r2SCAN with half a core hole run on amorphous InGaZnO4 generated with a cooling rate of 270 K/ps, O atom (neighbours In at 2.06 Å (which has 5 O), In at 2.06 Å (5 O), In at 2.10 Å (5 O); 3.3 Å from the defect) at an O vacancy (charge 0; the missing O was bonded to 2 In and 1 Ga; nearest metals Ga at 1.6 Å, In at 1.7 Å, In at 2.5 Å, In at 3.5 Å and In at 3.5 Å) (remark: such values missed their lab check; a learned potential made the glass) finished: O K-edge absorption onset shift relative to the same atom without the defect = -0.02 eV, O K-edge XANES centroid shift (same atom, with defect minus without) = 0.05 eV